Simulation summary

At the harmonic transition-state theory on r2SCAN+rVV10//rev-vdW-DF2 level, the Ru(PF$_{3}$)(a) → Ru(a) + PF$_{3}$(a) step on the Ru(0001) slab with a pre-existing P adlayer of 5.9 atoms per nm² (slab cell with a surface area of 1.02 nm²) (remark: the same calculation in rev-vdW-DF2 missed its lab check on clean surfaces' barriers; the surface itself rearranges; the barrier may be too low, as DFT didn't follow the whole path) shows a log10(k$_{f}$/s⁻¹) at 200 °C of -3.9, a log10(k$_{f}$/s⁻¹) at 300 °C of -0.8 and a log10(k$_{f}$/s⁻¹) at 400 °C of 1.4.
According to harmonic transition-state theory on RPBE//rev-vdW-DF2, the reaction BF* + H* → HF* + B* on Mo(110) (remark: only an estimate, as no saddle converged) has a log₁₀(k$_{1}$/s⁻¹), forward step, per site with θ = 1 for each adsorbed reactant, T = 200 °C of -13.7, a log₁₀(k$_{1}$/s⁻¹), forward step, per site with θ = 1 for each adsorbed reactant, T = 300 °C of -9.0, a log₁₀(k$_{1}$/s⁻¹), forward step, per site with θ = 1 for each adsorbed reactant, T = 400 °C of -5.6 and a log10 of the reverse rate constant in s⁻¹ at 300 °C, per site at unit coverages of 8.1.